First-principles data

Ca substituting for K (14-fold site) in K3Sb2 (space group C2/c) (1 in 18) was studied in HSE06 hybrid DFT (remark: doubtful: the average over energy may be far from the value at the Fermi level itself, and can even change the other way), where its electronic density of states near the Fermi level (within about 0.4 eV) equals 0.524 states/eV per atom.
A C atom occupying a B lattice site (CB) in Fe₂Rh₆B (space group #225) (substitution level 1/4) was studied in r2SCAN meta-GGA, where its electronic density of states near the Fermi level (within about 0.4 eV) equals 0.668 states/eV per atom, its spin polarisation in the vicinity of the Fermi level equals 17.04 % and its maximum atom-resolved spin moment equals 3.580 μ_B.
ZrW₂Cr₃N₆ (space group #149) was studied in DFT-LDA, where its electronic density of states near the Fermi level (within about 0.4 eV) equals 0.593 states/eV per atom, its spin polarisation in the vicinity of the Fermi level equals 5.31 % and its maximum atom-resolved spin moment equals 0.532 μ_B.
Within SCAN, a neutral Ti vacancy in TiCrAl6 (space group P4/mmm) (32-atom cell) is found to have an electronic density of states near the Fermi level (within about 0.4 eV) of 0.400 states/eV per atom, a spin polarisation in the vicinity of the Fermi level of -16.04 %, a net magnetic moment of the simulation cell (spin only) of 10.24 μ_B and a maximum atom-resolved spin moment of 2.985 μ_B.
Within r2SCAN meta-GGA, a neutral Ca vacancy in CaMgSn6 (space group P4/mmm) (32-atom cell) is found to have an electronic density of states near the Fermi level (within about 0.4 eV) of 0.430 states/eV per atom.
Within DFT (PBEsol), a Fe atom occupying a Cr lattice site (FeCr) in β-dichromium nitride (space group #162) (16.7% Fe doping) is found to have an electronic density of states near the Fermi level (within about 0.4 eV) of 1.076 states/eV per atom, a spin polarisation in the vicinity of the Fermi level of -9.05 %, a net magnetic moment of the simulation cell (spin only) of 1.371 μ_B and a maximum atom-resolved spin moment of 1.507 μ_B.
A Mg atom occupying a Pt lattice site (MgPt) in L12 PtCu₃ (substitution level 1/8) was studied in HSE06 hybrid DFT, where its electronic density of states near the Fermi level (within about 0.4 eV) equals 0.200 states/eV per atom.
Within optB88-vdW, a Mo atom occupying a Ta lattice site (MoTa) in HfTaSe (space group #129) (substitution level 1/8) is found to have an electronic density of states near the Fermi level (within about 0.4 eV) of 0.539 states/eV per atom.